DFT results

We ran r²SCAN on Fe1 Mg1 O4 Si1 (space group No. 74) and found that its theoretical density is 4.23 g/cm3, its decomposition energy (negative if stable) is 79 meV atom⁻¹ and its atomisation energy per atom is 5.72 eV per atom.